First-principles data

[optPBE-vdW] TaAl₈ (I4/mmm): calculated band gap = 0.0 eV
[DFT-r2SCAN] PdMoO₄ (P2/c): volume = 11 Å³/atom
[DFT-HSE06] YLuH₂O₂S₂ (Pm): formation energy = -2.2 eV/atom
[PET-MAD-S 1.6 (machine-learned potential)] AlBP₂ (R3m), on the lattice of AlBAs2: elastic constant C44 = 59.22 GPa, Poisson's ratio (Hill average) = 0.121, longitudinal speed of sound in a polycrystal = 7.988 km/s, transverse speed of sound in a polycrystal = 5.244 km/s, elastic Debye temperature = 650.3 K
[DFT-PBEsol] Nb₃V₂Te₄ (Cm): mean distance from the V site to its 7 nearest neighbours = 2.755 Å
[DFT-HSE06] SrAg2SnS3Se (P1), +0.75% uniaxial strain along [010]: calculated smallest direct gap = 1.867 eV, energy relative to the unstrained cell = 0.072 meV/atom, uniaxial stress, positive in tension = 0.171 GPa
[PET-MAD-S 1.6 (machine-learned potential)] Mg₂Sc₂Nb (I4/mmm) (remark: without LO-TO splitting): highest zone-center phonon frequency = 239 cm-1
[rVV10] C4H3BrN2 (P21/c), at 3 GPa: mean electron effective mass = 3.56 m_e
[DFT-r2SCAN] PuIr₃B₂ (P6/mmm), +1.6% biaxial strain in the (0001) plane (remark: doubtful; without LO-TO splitting): highest zone-center phonon frequency = 650 cm-1
[r²SCAN+D3(BJ)] HfPt₂Se₃Te₃ (P31m): mean electron effective mass = 0.54 m_e
[DFT-PBEsol] Co₂Pd₇ (P-31m): density = 11.53 g/cm³, mean distance to the nearest neighbour = 2.631 Å, lattice constant a = 4.682 Å, lattice constant c = 6.548 Å, mean distance from the Pd site to its 12 nearest neighbours = 2.701 Å
[PBEsol+U] ordered Sr₀.₇₅Ca₀.₂₅O (Pm-3m): shear modulus (Hill average) = 63.23 GPa, Young's modulus (Hill average) = 156.2 GPa, elastic constant C11 = 193.1 GPa, elastic constant C12 = 50.99 GPa, elastic constant C44 = 58.51 GPa
[MACE-MPA-0 (machine-learned potential)] Fe₄Rh₅Zn (P4/mmm) (remark: without LO-TO splitting): highest zone-center phonon frequency = 236 cm-1
[DFT-r2SCAN] SrCuS₂ (Cmcm): lattice constant a = 4.150 Å, lattice constant b = 19.41 Å, lattice constant c = 4.582 Å, density = 3.874 g/cm³, mean distance to the nearest neighbour = 2.418 Å
[DFT-r2SCAN] MgZn₂Cl₆ (C2/m), -1.5% biaxial strain in the (001) plane: calculated band gap = 5.1 eV
[DFT-HSE06] Sc₃Al (Pm-3m): volume = 22 Å³/atom